First-principles data

Ta2NbSe4 (space group C2/m) / DFT (r2SCAN) / states at Fermi level with spin-orbit coupling 0.38 per eV per atom
AuCoTa (space group I4mm) / DFT (r2SCAN) / states at Fermi level with spin-orbit coupling 0.19 per eV per atom
AgIr2O6 (space group P-31m) / DFT (r2SCAN) / states at Fermi level with spin-orbit coupling 0.51 per eV per atom
Nb4Ta5 (space group Fmmm) / DFT (r2SCAN) / states at Fermi level with spin-orbit coupling 1.26 per eV per atom / cohesive energy with spin-orbit coupling 7.00 eV/atom
SnRh2Mg (space group P4/mmm) / DFT (r2SCAN) / states at Fermi level with spin-orbit coupling 0.26 per eV per atom
Ta6VW (space group I4/mmm) / DFT (r2SCAN) / states at Fermi level with spin-orbit coupling 0.91 per eV per atom / cohesive energy with spin-orbit coupling 7.20 eV/atom
Ca2PdPtH6 (space group Fm-3m) / DFT (r2SCAN) / states at Fermi level with spin-orbit coupling 0.14 per eV per atom
BiAuSb (space group C2) / r2SCAN+rVV10 / states at Fermi level with spin-orbit coupling 0.35 per eV per atom
Remeika phase Sn13Co4Ca3 / DFT (r2SCAN) / states at Fermi level with spin-orbit coupling 0.54 per eV per atom
CoBi2O6 (space group Pnnm) / r2SCAN+U / states at Fermi level with spin-orbit coupling 0.26 per eV per atom
In3Hf5P (space group P63/mcm) / DFT (r2SCAN) / states at Fermi level with spin-orbit coupling 0.52 per eV per atom
PaCe2Ca3P6 (space group C2/m) / DFT (r2SCAN) / states at Fermi level with spin-orbit coupling 0.87 per eV per atom
Au4Cu2La (space group I4/mmm) / DFT (r2SCAN) / states at Fermi level with spin-orbit coupling 0.58 per eV per atom
Sn4Li5Na2 (space group R-3m) / DFT (r2SCAN) / states at Fermi level with spin-orbit coupling 0.21 per eV per atom
Al2Au3Y (space group Cmmm) / DFT (r2SCAN) / states at Fermi level with spin-orbit coupling 0.36 per eV per atom
Al4Au8Y (space group I4/mmm) / DFT (r2SCAN) / states at Fermi level with spin-orbit coupling 0.35 per eV per atom
TaFeSe3 (space group Cmc21) / r2SCAN+rVV10 / states at Fermi level with spin-orbit coupling 0.15 per eV per atom
Pt6VMg (space group P4/mmm) / DFT (r2SCAN) / states at Fermi level with spin-orbit coupling 0.80 per eV per atom / cohesive energy with spin-orbit coupling 5.25 eV/atom
IrFe2W (space group P4/mmm) / DFT (r2SCAN) / states at Fermi level with spin-orbit coupling 0.57 per eV per atom / cohesive energy with spin-orbit coupling 5.82 eV/atom
Au2Y (space group Cmcm) / DFT (r2SCAN) / states at Fermi level with spin-orbit coupling 0.52 per eV per atom
FeMn4Ta5 (space group P4/mmm) / DFT (r2SCAN) / states at Fermi level with spin-orbit coupling 0.43 per eV per atom / cohesive energy with spin-orbit coupling 5.63 eV/atom
Sn3Pd4ScLa2 (space group P-4m2) / DFT (r2SCAN) / states at Fermi level with spin-orbit coupling 0.72 per eV per atom
SnPdRh2 (space group I4/mmm) / DFT (r2SCAN) / states at Fermi level with spin-orbit coupling 1.19 per eV per atom
Au6HfSc (space group Pmm2) / DFT (r2SCAN) / states at Fermi level with spin-orbit coupling 0.34 per eV per atom